crystal; case; method; remark; 7th highest harmonic vibrational wavenumber of the guest in the rigid glass [1/cm]; 8th highest harmonic vibrational wavenumber of the guest in the rigid glass [1/cm]; 9th highest harmonic vibrational wavenumber of the guest in the rigid glass [1/cm]; 10th highest harmonic vibrational wavenumber of the guest in the rigid glass [1/cm]; 11th highest harmonic vibrational wavenumber of the guest in the rigid glass [1/cm]
normal-density amorphous SiO2 generated by bond switching; one NH3 molecule, at one cell's bottleneck, in a ring of 7 Si and 7 O atoms, centred 2.23 Å from the nearest atom of the undisturbed glass, closest contact H to O 1.87 Å, at the transition state; r²SCAN+rVV10; "the glass is a bond-switching model; a lower path may be missing"; 650; 450; 350; 280; 190